Calculated properties

Sn₃Ba₃Li [C2/m, monoclinic] by r2SCAN+rVV10 → B_0 30 GPa
Co₄Zr₃Ge₄ [Immm, orthorhombic], (121) surface plane by r2SCAN meta-GGA (remark: on (121), next to Co) → r2SCAN H₂* dissociation barrier 0.09 eV, DFT-r2SCAN transition-state energy for bond cleavage in H₂ -0.37 eV
Ag₂BaGe₂ [I4/mmm, tetragonal] by r2SCAN meta-GGA → formation enthalpy -0.36 eV/atom
ZnNi₂Ra [Pmma, orthorhombic] by r2SCAN meta-GGA → formation enthalpy -0.03 eV/atom
MoGaF₆ [R3̄, rhombohedral] by r2SCAN+U → B_0 34 GPa
rock-salt lanthanum phosphide [Fm3̄m, cubic] by HSE06 hybrid DFT → calculated electronic band gap 0.15 eV
Sc₅Ge₂Te₂ [Cmce, orthorhombic] by DFT (PBEsol) → cell volume per atom 21.0 Å3/atom
Mo16Ni31Rh [Fmm2] by r2SCAN meta-GGA → formation enthalpy -0.05 eV/atom
Zr₃GeSi [Cmmm, orthorhombic], (021) surface plane by r2SCAN meta-GGA → surface energy σ 1.93 J m⁻²
SnHgAg₂Se₂S₂ [P1, triclinic] by r2SCAN+rVV10 → modulus of rigidity 11 GPa, E 30 GPa
magnesium arsenide (Mg₃As₂) [Ia3̄, cubic], (110) surface plane by r2SCAN+rVV10 → surface energy σ 0.85 J m⁻²
K₃O₃N [I4cm, tetragonal] by r2SCAN meta-GGA → modulus of rigidity 13 GPa, E 33 GPa
SnBa₃O₄ [Pmn2₁, orthorhombic] by derived from the study of a defect (r2SCAN, against HSE06's band edges), and from the study of self-trapping (r2SCAN, with the carrier's self-interaction removed) → energy cost of replacing a hole with a proton -0.73 eV
Pt₂Nd₃ [R3̄, rhombohedral], (0001) surface plane by r2SCAN+rVV10 → surface energy σ 1.15 J m⁻²
NbCa₂O₄ [Pbam, orthorhombic] by r2SCAN+rVV10 → maximum local moment m_max 0.40 μ_B, net magnetization 0.00 T, ferromagnetic stabilization energy relative to the lowest competing magnetic order -34 meV per magnetic atom
ScMoO4 [P2/c] by r2SCAN meta-GGA → modulus of rigidity 51 GPa, E 137 GPa